| crystal | functional | interface energy [J/m²] |
|---|---|---|
| 4H-SiC (0001)–PdBi$_{2}$ interface | r²SCAN | 1.53 |
| InGaAs$_{2}$ (001)–Be interface | r²SCAN | 1.58 |
| Si (100)–Rh$_{2}$Si interface, with segregated Ge | r²SCAN | 0.47 |
| Si (100)–IrSi interface, with segregated Sn | r²SCAN | 1.25 |